MgZr3 (P4/mmm), Hf substituting for Zr (next to 12 Zr), 1 in 27
functional: SOGGA
DOS near E_F (about ±0.4 eV): 0.984 states/eV per atom

IrNi₂ (I4/mmm, no. 139)
functional: DFT (PBEsol)
DOS near E_F (about ±0.4 eV): 1.686 states/eV per atom
arithmetic mean of the Voigt and Reuss shear moduli: 126.3 GPa
isotropic Young's modulus in the Voigt–Reuss–Hill (VRH) scheme: 328.4 GPa
elastic stiffness coefficient c11: 457.2 GPa
elastic stiffness coefficient c12: 177.3 GPa
elastic stiffness coefficient c13: 225.4 GPa